Simulation summary

We ran DFT-r2SCAN on yttrium oxyhydroxide (space group P2_1/m) and found that its formation energy is -2.87 eV/atom.

When hafnium aluminum silicide (Hf9AlSi4) (space group I4/mcm) is calculated with DFT-r2SCAN, the formation energy is -0.68 eV/atom.

When La4Mn3O12 (space group Cmce) is calculated with DFT-r2SCAN, the formation energy is -2.94 eV/atom.

We ran HSE06+D3 on CaIn(OH)S2 (space group R-3m) and found that its formation energy is -1.50 eV/atom.

We ran DFT-r2SCAN on gold aluminum hydride (Au8Al16H) (space group Imm2) (non-spin-polarized) and found that its formation energy is -0.42 eV/atom.

When LuB (space group Cmcm) is calculated with DFT-r2SCAN, the formation energy is -0.47 eV/atom.

When Pr2SeS2 (space group Pnma) is calculated with r2SCAN+rVV10, the formation energy is -2.35 eV/atom.

We ran DFT-HSE06 on indium aluminum arsenide (In3AlAs4) (space group Amm2) and found that its formation energy is -0.40 eV/atom.